Relaxed structures from a DFT study of these cases:
- F on N's site with added H near the interface of Al2O3 on GaN(0001)
- F on N's site near the interface of Al2O3 on GaN(0001)

They can include metastable forms and reference structures, such as a clean host or a free molecule. Learned potentials proposed many of the starting structures, and made any amorphous part.

A periodic cell (Al52FGa75H5N74O79, net moment 1 μB), relaxed in r2SCAN:
286
Lattice="11.4785 0 0 -0.4415 11.47 0 -0.3313 -0.3754 23.6772" pbc="T T T"
N 7.858 5.495 0.036
N 0.796 10.086 0.035
N 8.736 2.457 0.106
N 2.527 4.004 0.059
N 10.951 4.782 0.116
N 6.537 0.17 0.228
N 0.334 1.686 0.177
N 4.75 6.264 0.172
N 1.683 7.061 0.247
N 6.961 8.554 0.152
N 3.907 9.362 0.188
N 10.041 7.835 0.292
N 9.153 10.894 0.277
Ga 5.157 1.482 0.663
Ga 2.157 2.193 0.681
Ga 7.351 3.737 0.67
Ga 4.311 4.464 0.738
Ga 2.545 10.625 0.737
Ga 8.296 0.732 0.845
Ga 10.472 3.005 0.758
Ga 1.225 5.238 0.785
Ga 9.572 6.004 0.792
Ga 6.556 6.75 0.772
Ga 3.48 7.571 0.813
Ga 0.34 8.355 0.826
Ga 5.668 9.827 0.826
Ga 10.965 11.336 0.788
Ga 8.681 9.089 0.88
N 5.181 1.442 2.657
N 2.106 2.196 2.653
N 10.492 2.966 2.707
N 7.39 3.73 2.671
N 4.306 4.489 2.7
N 1.221 5.258 2.73
N 9.6 6.017 2.741
N 6.525 6.789 2.732
N 2.537 10.619 2.702
N 10.946 11.373 2.731
N 8.279 0.691 2.772
N 3.432 7.561 2.751
N 0.347 8.329 2.761
N 8.714 9.093 2.803
N 5.644 9.854 2.762
Ga 3.427 0.935 3.329
Ga 0.347 1.697 3.342
Ga 5.634 3.215 3.326
Ga 2.549 3.967 3.333
Ga 4.758 6.27 3.35
Ga 6.5 0.185 3.364
Ga 8.716 2.484 3.363
Ga 10.926 4.746 3.359
Ga 7.832 5.499 3.359
Ga 1.666 7.041 3.376
Ga 10.048 7.803 3.377
Ga 6.951 8.569 3.407
Ga 3.865 9.355 3.365
Ga 0.79 10.113 3.388
Ga 9.171 10.885 3.391
N 6.505 0.179 5.315
N 3.418 0.93 5.29
N 0.335 1.691 5.301
N 8.72 2.467 5.32
N 5.634 3.226 5.289
N 2.544 3.965 5.287
N 10.911 4.741 5.307
N 7.835 5.519 5.314
N 4.751 6.288 5.307
N 1.651 7.032 5.327
N 10.046 7.808 5.328
N 3.859 9.349 5.318
N 0.774 10.106 5.332
N 9.17 10.879 5.339
N 6.956 8.587 5.351
Ga 5.177 1.45 5.94
Ga 4.306 4.5 5.921
Ga 1.205 5.223 5.91
Ga 3.422 7.56 5.933
Ga 11.375 -0.085 5.976
Ga 8.275 0.679 5.959
Ga 2.094 2.19 5.954
Ga 10.49 2.957 5.959
Ga 7.394 3.74 5.953
Ga 9.598 6.026 5.958
Ga 6.518 6.796 5.958
Ga 0.327 8.321 5.957
Ga 8.735 9.091 5.979
Ga 5.625 9.869 5.961
Ga 2.537 10.624 5.958
N 1.185 5.184 7.85
N -0.096 -0.099 7.927
N 8.274 0.668 7.914
N 5.164 1.464 7.887
N 2.083 2.181 7.916
N 10.491 2.944 7.918
N 7.396 3.751 7.907
N 4.299 4.524 7.872
N 9.596 6.033 7.912
N 6.521 6.823 7.907
N 3.395 7.563 7.9
N 0.336 8.31 7.915
N 8.757 9.091 7.932
N 5.615 9.883 7.912
N 2.527 10.622 7.904
Ga 1.627 6.976 8.408
Ga 8.714 2.454 8.535
Ga 5.616 3.245 8.513
Ga 2.555 3.963 8.505
Ga 10.884 4.738 8.544
Ga 4.749 6.313 8.511
Ga 6.969 8.626 8.53
Ga 3.844 9.356 8.535
Ga 6.492 0.214 8.555
Ga 3.418 0.922 8.561
Ga 0.323 1.666 8.602
Ga 7.833 5.542 8.565
Ga 10.067 7.796 8.604
Ga 0.78 10.09 8.587
Ga 9.179 10.883 8.583
H 1.408 6.641 10.008
N 5.605 3.293 10.446
N 4.749 6.38 10.44
N 6.466 0.301 10.504
N 3.407 0.926 10.513
N 8.711 2.472 10.47
N 2.599 3.953 10.471
N 10.841 4.75 10.519
N 7.814 5.565 10.532
N 6.988 8.697 10.466
N 3.858 9.42 10.475
N 0.785 10.115 10.532
N 9.196 10.908 10.535
N 0.31 1.662 10.595
N 10.117 7.785 10.559
Ga 1.181 5.062 11.039
Ga 2.106 2.177 11.134
Ga 10.435 2.933 11.145
Ga 7.377 3.748 11.05
Ga 4.349 4.604 11.09
Ga 6.519 6.901 11.102
Ga 8.785 9.126 11.12
Ga 5.649 9.98 11.08
Ga 8.261 0.696 11.187
Ga 5.113 1.562 11.181
Ga 3.589 7.708 11.24
Ga 2.521 10.629 11.204
Ga -0.093 -0.164 11.302
Ga 9.55 6.057 11.29
Ga 0.387 8.355 11.354
F 2.378 6.336 11.983
H 8.281 0.636 12.719
O 0.844 4.785 12.842
O 7.296 3.36 12.865
O 4.801 4.845 12.923
O 6.653 7.416 12.866
O 9.096 8.974 12.944
O 5.395 10.119 12.896
O 4.669 2.03 12.97
O 1.848 2.283 12.976
O 4.084 7.699 12.986
O 10.356 2.859 13.09
O -0.219 10.657 13.077
O 2.572 10.796 13.081
O 9.078 6.126 13.15
O 0.185 7.776 13.211
Al 8.203 7.667 13.706
Al 0.525 3.31 13.76
Al 5.615 3.361 13.764
Al 0.863 6.25 13.848
Al 5.431 8.521 13.846
Al 8.692 2.896 13.917
Al 4.091 6.18 13.893
Al 4.155 10.953 13.981
Al 10.591 9.171 14.116
Al 1.147 11.083 14.314
Al 3.004 2.318 14.363
O 2.462 6.167 14.679
O 8.669 1.324 14.781
O -0.254 5.334 14.934
Al 9.416 5.742 14.934
O 7.001 8.638 14.887
O 5.57 0.555 14.998
O 4.177 3.561 14.992
O 4.372 9.503 15.016
O 9.611 7.652 15.128
O 3.131 0.673 15.163
O 0.458 0.763 15.167
O 6.716 3.001 15.212
O 8.999 4.041 15.177
O 5.087 6.839 15.163
O 0.704 9.563 15.236
O 9.462 10.273 15.246
O 1.474 3.063 15.272
Al 10.187 0.529 15.381
Al 7.057 1.196 15.613
O 7.575 5.974 15.702
Al 7.986 9.665 15.972
Al 6.514 7.33 16.169
Al 7.483 4.252 16.29
Al 2.528 6.544 16.414
Al 4.537 0.871 16.507
Al 0.714 2.04 16.614
O 7.245 11.1 16.579
Al 4.332 3.973 16.708
Al -0.059 5.232 16.693
Al 4.143 9.215 16.688
O 10.389 1.583 16.788
O 2.706 8.243 16.789
O 0.822 6.749 16.855
Al 0.968 8.869 16.861
O 9.785 5.867 17.02
Al 9.582 7.634 17.052
O 7.959 8.31 17.13
O 6.181 1.481 17.223
O 3.825 2.375 17.283
O 5.919 4.523 17.358
O 3.197 5.223 17.381
O 5.375 8.104 17.393
O 10.736 8.906 17.445
O 0.206 3.689 17.485
O 4.025 10.799 17.492
O 8.525 3.849 17.773
Al 9.531 2.46 18.015
Al 7.141 0.374 18.094
O 1.546 1.399 18.107
O 1.549 9.786 18.44
O 8.52 1.177 18.739
Al 9.073 5.379 18.721
Al 3.31 2.312 18.971
Al 1.56 -0.057 19.15
O 9.681 7.237 19.062
Al 5.079 7.685 19.084
Al 10.286 9.323 19.121
Al 5.894 4.633 19.182
O 5.929 10.807 19.284
O -0.611 11.041 19.279
O 10.583 2.232 19.447
Al 0.342 3.499 19.355
O 2.172 3.678 19.387
Al 2.926 5.336 19.363
O 4.646 6.011 19.397
O 3.756 8.822 19.448
O 8.703 10.14 19.387
Al 4.116 10.66 19.387
O 10.72 4.976 19.46
O 1.658 6.644 19.458
O 3.4 0.59 19.603
Al 9.894 0.522 19.678
O 4.829 3.259 19.669
O 7.531 5.209 19.706
Al 1.947 8.449 19.657
Al -0.204 6.685 19.854
Al 7.133 9.683 19.872
O 6.509 8.094 19.956
O 0.115 8.516 20.102
O 1.588 -0.301 21.12
O 6.738 2.078 21.337
O 0.536 3.622 21.3
O 3.045 5.154 21.301
O 3.989 10.624 21.339
O 9.347 0.65 21.407
O 3.411 2.281 21.545
Al 5.245 2.935 21.544
O 5.802 4.771 21.534
O 2.046 8.636 21.48
O 8.962 3.858 21.574
Al 7.597 5.132 21.649
O 10.787 6.321 21.581
O 7.247 9.763 21.644
Al 3.16 0.453 21.667
O 8.02 6.918 21.734
O 4.834 7.638 21.744
Al 2.24 3.645 21.837
O 10.027 9.268 21.752
Al 0.481 9.586 21.765
Al 8.349 2.137 21.899
Al 10.61 4.515 21.909
Al 6.634 8.072 21.893
Al 4.479 5.895 21.99
Al 3.669 9 22.01
Al 9.624 7.532 22.144
Al 8.77 10.489 22.134
H -0.023 1.288 22.833
H 6.24 -0.238 22.884
H 1.353 6.716 22.904
N 3.09 0.508 23.643
N 5.261 2.861 23.642

A periodic cell (Al52FGa75H5N74O79, charge +2, net moment 1 μB), relaxed in r2SCAN:
286
Lattice="11.4785 0 0 -0.4415 11.47 0 -0.3313 -0.3754 23.6772" pbc="T T T"
N 7.871 5.504 0.04
N 8.748 2.466 0.114
N 2.535 4.005 0.07
N 10.959 4.794 0.143
N 0.804 10.089 0.05
N 6.55 0.176 0.231
N 0.344 1.694 0.188
N 4.764 6.268 0.186
N 6.975 8.561 0.154
N 3.916 9.362 0.202
N 1.693 7.064 0.259
N 10.05 7.845 0.299
N 9.166 10.908 0.27
Ga 5.173 1.486 0.669
Ga 2.167 2.196 0.693
Ga 7.365 3.748 0.678
Ga 4.322 4.466 0.742
Ga 2.556 10.628 0.744
Ga 8.308 0.739 0.847
Ga 10.483 3.013 0.771
Ga 1.238 5.243 0.799
Ga 9.58 6.016 0.806
Ga 6.572 6.758 0.776
Ga 3.49 7.572 0.822
Ga 0.35 8.357 0.836
Ga 5.682 9.833 0.825
Ga 10.974 11.344 0.793
Ga 8.693 9.103 0.878
N 5.196 1.447 2.659
N 2.116 2.202 2.666
N 10.506 2.976 2.722
N 7.405 3.737 2.677
N 4.317 4.489 2.706
N 1.235 5.264 2.746
N 6.545 6.793 2.736
N 2.548 10.625 2.707
N 10.957 11.381 2.738
N 8.296 0.699 2.775
N 9.616 6.022 2.754
N 3.446 7.563 2.763
N 0.36 8.332 2.777
N 8.729 9.103 2.803
N 5.661 9.861 2.762
Ga 3.442 0.941 3.323
Ga 0.357 1.703 3.347
Ga 5.651 3.218 3.322
Ga 2.56 3.974 3.338
Ga 4.779 6.27 3.338
Ga 3.882 9.364 3.349
Ga 6.517 0.192 3.356
Ga 8.731 2.49 3.366
Ga 10.941 4.755 3.37
Ga 7.85 5.503 3.364
Ga 1.681 7.044 3.381
Ga 10.055 7.809 3.375
Ga 6.967 8.574 3.4
Ga 0.801 10.121 3.384
Ga 9.182 10.891 3.392
N 6.524 0.188 5.31
N 3.433 0.935 5.286
N 0.342 1.698 5.314
N 8.738 2.473 5.329
N 5.653 3.226 5.286
N 2.552 3.974 5.304
N 10.934 4.753 5.332
N 7.861 5.518 5.325
N 4.779 6.282 5.298
N 10.052 7.809 5.331
N 6.975 8.589 5.349
N 3.882 9.362 5.306
N 0.785 10.114 5.337
N 9.18 10.883 5.347
N 1.673 7.038 5.353
Ga 5.194 1.453 5.927
Ga 2.108 2.19 5.941
Ga 4.327 4.495 5.902
Ga 1.221 5.227 5.924
Ga 6.543 6.796 5.943
Ga 3.47 7.571 5.887
Ga 0.326 8.328 5.924
Ga 5.65 9.878 5.936
Ga 2.556 10.63 5.934
Ga 11.38 -0.078 5.967
Ga 8.287 0.687 5.957
Ga 10.501 2.97 5.966
Ga 7.408 3.741 5.951
Ga 9.617 6.032 5.974
Ga 8.748 9.095 5.977
N -0.096 -0.097 7.943
N 8.284 0.678 7.919
N 5.175 1.458 7.88
N 2.094 2.182 7.904
N 10.505 2.972 7.938
N 7.409 3.75 7.912
N 4.319 4.509 7.853
N 1.213 5.228 7.93
N 9.625 6.042 7.948
N 6.547 6.816 7.898
N 3.458 7.572 7.863
N 0.339 8.305 7.902
N 8.773 9.089 7.939
N 5.645 9.89 7.89
N 2.541 10.616 7.893
Ga 1.69 7.027 8.243
Ga 6.501 0.212 8.544
Ga 3.43 0.921 8.529
Ga 8.727 2.459 8.537
Ga 5.632 3.234 8.504
Ga 2.585 3.955 8.489
Ga 4.782 6.283 8.466
Ga 6.978 8.62 8.506
Ga 3.89 9.366 8.491
Ga 0.774 10.098 8.502
Ga 0.331 1.677 8.585
Ga 10.904 4.754 8.585
Ga 7.854 5.535 8.555
Ga 10.077 7.81 8.628
Ga 9.171 10.885 8.587
H 1.639 8.861 10.108
F 1.879 6.913 10.328
N 5.611 3.256 10.446
N 2.614 3.932 10.437
N 4.788 6.285 10.401
N 6.944 8.656 10.444
N 3.9 9.354 10.441
N 1.088 9.653 10.427
N 6.423 0.27 10.503
N 3.397 0.893 10.498
N 8.715 2.473 10.483
N 7.845 5.546 10.526
N 9.114 10.883 10.529
N 0.315 1.681 10.552
N 10.891 4.786 10.613
N 10.065 7.819 10.604
Ga 7.376 3.742 11.044
Ga 2.097 2.163 11.073
Ga 4.347 4.542 11.098
Ga 1.226 5.032 11.072
Ga 6.532 6.848 11.065
Ga 3.713 7.624 11.135
Ga 8.674 9.122 11.126
Ga 5.648 9.946 11.092
Ga 8.188 0.711 11.191
Ga 5.098 1.544 11.184
Ga 10.44 2.951 11.153
Ga 2.607 10.602 11.17
Ga 9.544 6.074 11.33
Ga 10.922 0.185 11.68
Ga -0.034 8.677 11.663
H 8.104 0.624 12.729
O 1.767 5.489 12.674
O 6.518 7.378 12.822
O -0.178 10.23 12.822
O 1.892 2.325 12.923
O 7.281 3.376 12.863
O 4.768 4.813 12.918
O 3.804 7.557 12.927
O 5.279 10.004 12.896
O 4.633 2.039 12.988
O 9.001 8.919 12.957
O 2.543 10.731 13.027
O 10.364 2.942 13.109
O 9.001 6.132 13.162
O 0.144 7.752 13.286
Al 8.052 7.626 13.693
Al 5.606 3.384 13.766
Al 5.257 8.378 13.845
Al 0.418 2.418 13.901
Al 8.664 2.935 13.927
Al 3.907 6.054 13.907
Al 0.935 6.302 13.941
Al 4.101 10.886 14.006
Al 10.477 9.046 14.231
Al 1.139 10.952 14.193
Al 3.081 2.271 14.301
O 0.189 0.719 14.41
O 8.644 1.359 14.808
O -0.253 5.393 14.884
Al 9.4 5.765 14.93
O 2.432 6.183 14.917
O 6.919 8.6 14.861
O 5.496 0.537 14.995
O 4.146 3.57 15.011
O 5.042 6.84 15.033
O 4.252 9.432 15.017
O 3.049 0.588 15.1
O 6.698 2.998 15.2
O 8.998 4.057 15.187
O 9.571 7.664 15.164
O 9.411 10.261 15.228
Al 10.132 0.507 15.306
O 1.463 2.797 15.302
O 0.617 9.619 15.276
Al 7 1.187 15.591
O 7.521 5.962 15.655
Al 7.919 9.62 15.943
Al 6.441 7.293 16.134
Al 7.471 4.249 16.29
Al 4.509 0.848 16.54
O 7.177 11.072 16.508
Al 2.459 6.557 16.61
O 10.622 1.572 16.657
Al 4.312 3.96 16.742
Al -0.105 5.288 16.654
Al 4.092 9.195 16.714
Al 0.843 2.239 16.863
O 2.635 8.269 16.871
Al 0.913 8.916 16.921
O 9.73 5.862 16.996
O 0.736 6.793 16.954
Al 9.529 7.638 17.138
O 7.891 8.293 17.122
O 6.156 1.468 17.211
O 3.78 2.354 17.301
O 5.911 4.518 17.361
O 5.303 8.03 17.366
O 0.259 3.796 17.516
O 3.183 5.198 17.465
O 10.672 8.957 17.459
O 4.015 10.784 17.501
O 8.552 3.8 17.74
Al 9.602 2.423 17.889
Al 7.145 0.35 18.048
O 1.578 1.434 18.241
O 1.524 9.815 18.477
O 8.605 1.116 18.554
Al 9.068 5.336 18.721
Al 3.33 2.31 19.042
O 9.668 7.221 19.04
Al 5.079 7.677 19.092
Al 1.578 -0.053 19.242
Al 5.894 4.636 19.199
Al 10.296 9.364 19.154
O 5.948 10.816 19.27
O -0.601 11.072 19.315
O 10.593 2.246 19.365
Al 0.328 3.541 19.442
Al 2.938 5.326 19.428
O 4.656 6.008 19.428
O 3.761 8.826 19.445
O 8.707 10.154 19.393
Al 4.14 10.654 19.416
O 2.165 3.675 19.45
O 10.703 4.983 19.477
O 1.675 6.641 19.477
O 3.435 0.576 19.633
Al 9.889 0.542 19.66
O 4.831 3.263 19.674
O 7.539 5.186 19.696
Al 1.952 8.45 19.671
Al -0.21 6.69 19.85
O 6.513 8.103 19.945
Al 7.142 9.688 19.876
O 0.114 8.508 20.096
O 1.607 -0.297 21.152
O 6.751 2.086 21.324
O 0.517 3.624 21.333
O 3.055 5.154 21.334
O 9.336 0.675 21.378
O 4.015 10.614 21.359
O 3.42 2.28 21.544
O 5.815 4.773 21.537
O 2.05 8.643 21.488
Al 5.261 2.939 21.567
O 8.971 3.869 21.585
O 10.791 6.333 21.585
O 7.256 9.769 21.644
Al 3.19 0.449 21.697
Al 7.607 5.139 21.657
O 8.028 6.925 21.726
O 4.844 7.64 21.747
O 10.039 9.283 21.745
Al 0.49 9.587 21.792
Al 8.353 2.155 21.913
Al 2.242 3.642 21.851
Al 10.605 4.539 21.95
Al 6.643 8.079 21.897
Al 4.496 5.898 22.008
Al 3.677 8.994 22.028
Al 8.778 10.509 22.125
Al 9.629 7.544 22.151
H -0.011 1.302 22.844
H 6.253 -0.234 22.887
H 1.362 6.717 22.916
N 5.275 2.866 23.644
N 3.105 0.512 23.657

A periodic cell (Al52FGa75H5N74O79, charge +2, net moment 1 μB), relaxed in r2SCAN:
286
Lattice="11.4785 0 0 -0.4415 11.47 0 -0.3313 -0.3754 23.6772" pbc="T T T"
N 7.87 5.511 0.042
N 0.806 10.099 0.044
N 8.752 2.478 0.107
N 2.534 4.018 0.06
N 6.554 0.188 0.223
N 0.345 1.707 0.182
N 10.96 4.804 0.153
N 4.762 6.276 0.187
N 6.977 8.567 0.151
N 3.924 9.373 0.208
N 1.695 7.075 0.256
N 10.05 7.852 0.293
N 9.167 10.916 0.262
Ga 5.174 1.496 0.664
Ga 2.169 2.21 0.684
Ga 7.364 3.754 0.677
Ga 4.319 4.476 0.741
Ga 2.559 10.64 0.74
Ga 8.312 0.751 0.838
Ga 10.483 3.023 0.774
Ga 1.242 5.256 0.8
Ga 9.579 6.027 0.811
Ga 6.569 6.767 0.778
Ga 3.491 7.583 0.823
Ga 0.35 8.368 0.831
Ga 5.691 9.846 0.821
Ga 10.975 11.357 0.783
Ga 8.695 9.112 0.873
N 5.2 1.469 2.652
N 2.119 2.23 2.656
N 10.508 3 2.722
N 7.406 3.756 2.675
N 4.315 4.508 2.705
N 1.237 5.286 2.745
N 6.545 6.809 2.736
N 2.553 10.65 2.702
N 10.959 11.404 2.729
N 8.299 0.721 2.766
N 9.618 6.041 2.757
N 3.448 7.581 2.76
N 0.362 8.352 2.77
N 8.732 9.118 2.797
N 5.669 9.88 2.756
Ga 6.52 0.213 3.347
Ga 3.444 0.971 3.314
Ga 0.363 1.729 3.338
Ga 5.651 3.241 3.321
Ga 2.559 3.999 3.346
Ga 4.778 6.288 3.341
Ga 3.889 9.383 3.337
Ga 8.734 2.51 3.363
Ga 10.948 4.777 3.377
Ga 7.852 5.522 3.364
Ga 1.683 7.066 3.382
Ga 10.06 7.829 3.375
Ga 6.97 8.592 3.397
Ga 0.804 10.143 3.372
Ga 9.183 10.91 3.377
N 6.527 0.215 5.298
N 3.436 0.986 5.275
N 0.352 1.74 5.3
N 8.745 2.501 5.326
N 5.652 3.262 5.286
N 2.547 4.015 5.312
N 10.945 4.785 5.34
N 7.865 5.545 5.324
N 4.777 6.308 5.3
N 1.674 7.073 5.347
N 10.061 7.835 5.333
N 6.978 8.612 5.347
N 3.892 9.388 5.287
N 0.791 10.149 5.324
N 9.179 10.904 5.33
Ga 11.379 -0.034 5.93
Ga 8.291 0.712 5.942
Ga 5.202 1.485 5.917
Ga 7.411 3.768 5.945
Ga 4.319 4.525 5.917
Ga 6.542 6.819 5.939
Ga 3.467 7.602 5.888
Ga 0.337 8.364 5.923
Ga 5.653 9.906 5.929
Ga 2.576 10.67 5.893
Ga 2.109 2.235 5.952
Ga 10.51 3.002 5.968
Ga 1.226 5.277 5.957
Ga 9.622 6.057 5.975
Ga 8.752 9.117 5.966
N 2.583 10.679 7.834
N -0.103 -0.035 7.887
N 8.294 0.699 7.903
N 5.198 1.494 7.865
N 2.094 2.243 7.928
N 10.515 3.007 7.941
N 7.412 3.776 7.904
N 4.301 4.541 7.873
N 9.627 6.069 7.949
N 6.543 6.838 7.897
N 3.462 7.616 7.853
N 0.349 8.378 7.905
N 8.775 9.108 7.938
N 5.651 9.923 7.884
N 1.214 5.306 7.965
Ga 1.696 7.112 8.327
Ga 0.821 10.191 8.404
Ga 6.514 0.243 8.54
Ga 3.452 0.975 8.51
Ga 8.731 2.482 8.522
Ga 5.63 3.269 8.495
Ga 7.852 5.558 8.548
Ga 4.771 6.321 8.465
Ga 6.97 8.643 8.488
Ga 3.886 9.407 8.479
Ga 9.183 10.908 8.54
Ga 0.333 1.714 8.583
Ga 2.558 4.025 8.555
Ga 10.914 4.788 8.616
Ga 10.099 7.833 8.599
F 1.852 7.422 10.3
N 0.89 10.228 10.345
N 5.599 3.286 10.432
N 4.748 6.334 10.402
N 6.921 8.679 10.435
N 3.878 9.418 10.428
N 6.475 0.293 10.503
N 3.447 0.951 10.458
N 8.701 2.456 10.46
N 2.564 3.983 10.523
N 7.793 5.543 10.522
H 0.831 9.223 10.494
N 9.186 10.881 10.514
N 0.315 1.633 10.6
N 10.844 4.73 10.598
N 10.026 7.77 10.587
Ga 7.363 3.725 11.034
Ga 2.131 2.176 11.09
Ga 4.335 4.574 11.082
Ga 6.497 6.867 11.06
Ga 3.632 7.684 11.111
Ga 8.648 9.134 11.068
Ga 5.624 9.985 11.072
Ga 2.608 10.674 11.126
Ga 8.258 0.698 11.184
Ga 5.132 1.564 11.171
Ga 10.417 2.909 11.155
Ga -0.531 11.265 11.18
Ga 1.155 5.056 11.313
Ga 9.498 5.967 11.306
Ga -0.422 8.358 12.044
H 8.283 0.561 12.717
O 6.569 7.389 12.821
O -0.148 10.116 12.818
O 1.979 2.06 12.921
O 7.264 3.353 12.851
O 4.758 4.801 12.918
O 3.852 7.546 12.907
O 9.157 8.816 12.907
O 5.307 10.023 12.884
O 4.686 1.99 12.977
O 2.553 10.72 12.997
O 10.263 2.784 13.059
O 0.915 4.421 13.059
O 9.043 6.104 13.188
O 0.208 7.543 13.514
Al 8.107 7.606 13.698
Al 0.5 2.681 13.763
Al 5.602 3.344 13.76
Al 5.304 8.412 13.825
Al 8.642 2.897 13.915
Al 4.018 6.082 13.914
Al 0.827 5.927 13.985
Al 4.098 10.891 13.993
Al 1.138 11.027 14.153
O 0.182 0.785 14.26
Al 3.085 2.208 14.322
Al 10.545 9.066 14.461
O 8.617 1.333 14.815
O 2.436 6.037 14.764
O 6.976 8.607 14.843
O 5.487 0.528 15.005
O 4.159 3.518 14.998
Al 9.362 5.73 14.998
O 4.298 9.434 14.999
O 3.059 0.535 15.114
O -0.35 5.317 15.1
O 5.074 6.869 15.053
Al 10.18 0.565 15.205
O 6.677 2.973 15.201
O 8.944 4.023 15.186
O 9.558 7.667 15.219
O 9.416 10.299 15.232
O 1.507 2.775 15.285
O 0.623 9.687 15.306
Al 6.989 1.17 15.602
O 7.523 5.954 15.684
Al 7.931 9.644 15.953
Al 6.476 7.319 16.15
Al 7.447 4.212 16.295
Al 4.507 0.825 16.547
Al 2.451 6.52 16.481
O 7.133 11.051 16.514
O 10.648 1.558 16.619
Al 4.302 3.932 16.723
Al 4.101 9.182 16.689
Al 0.861 2.226 16.829
Al -0.153 5.299 16.828
O 2.647 8.237 16.761
Al 0.944 8.91 16.932
O 0.76 6.783 16.959
O 9.667 5.881 17.103
O 7.881 8.32 17.141
O 6.147 1.461 17.226
Al 9.508 7.653 17.205
O 3.772 2.335 17.299
O 5.9 4.49 17.358
O 3.172 5.195 17.403
O 5.313 8.035 17.364
O 0.255 3.755 17.544
O 10.691 8.952 17.456
O 4.014 10.759 17.5
O 8.551 3.756 17.744
Al 9.627 2.386 17.859
Al 7.141 0.342 18.053
O 1.576 1.418 18.23
O 8.622 1.087 18.527
O 1.554 9.788 18.467
Al 9.035 5.265 18.744
Al 3.322 2.299 19.038
O 9.691 7.323 19.104
Al 5.081 7.669 19.083
Al 1.578 -0.072 19.228
Al 5.876 4.622 19.192
Al 10.288 9.322 19.18
O 5.947 10.81 19.277
O -0.596 11.042 19.314
O 10.586 2.231 19.366
Al 0.323 3.524 19.442
O 2.164 3.675 19.441
O 10.711 5.009 19.435
Al 2.928 5.329 19.403
O 4.645 5.998 19.397
O 3.764 8.811 19.439
O 8.706 10.15 19.399
Al 4.141 10.641 19.41
O 1.667 6.639 19.486
O 3.438 0.566 19.627
Al 9.893 0.517 19.65
O 4.825 3.252 19.674
O 7.52 5.177 19.697
Al 1.968 8.44 19.691
Al -0.204 6.707 19.872
O 6.513 8.091 19.94
Al 7.14 9.678 19.872
O 0.149 8.524 20.128
O 1.616 -0.304 21.143
O 6.755 2.102 21.321
O 0.51 3.635 21.325
O 3.054 5.159 21.322
O 9.332 0.673 21.369
O 4.02 10.611 21.355
O 3.412 2.281 21.536
O 5.806 4.778 21.535
O 2.07 8.636 21.506
Al 5.256 2.942 21.564
O 8.976 3.879 21.576
O 10.786 6.325 21.588
O 7.252 9.763 21.64
Al 3.192 0.447 21.687
Al 7.598 5.137 21.672
O 8.024 6.918 21.724
O 4.846 7.638 21.745
O 10.034 9.279 21.738
Al 2.241 3.649 21.84
Al 0.5 9.584 21.787
Al 8.359 2.157 21.904
Al 6.642 8.075 21.895
Al 10.605 4.54 21.971
Al 4.487 5.9 22.01
Al 3.691 8.998 22.038
Al 9.623 7.545 22.146
Al 8.774 10.507 22.116
H -0.014 1.317 22.838
H 6.255 -0.223 22.879
H 1.369 6.729 22.913
N 5.273 2.876 23.64
N 3.106 0.522 23.65
